DFT results

RPBE//rev-vdW-DF2 gives the reaction CH2NH* → CH2* + NH* on Ru(10-15) (remark: not checked against measurements) a reaction energy with each species adsorbed separately of -0.18 eV.